Compound & Symmetry & Functional & Remark & Energy of mixing from PtCu5 and CoCu5 in the Cmmm structure [meV/atom] \\
\hline
CoPtCu10 & C2/m & DFT (LDA) & doubtful: it includes the strain energy of another functional's geometry & 10.55 \\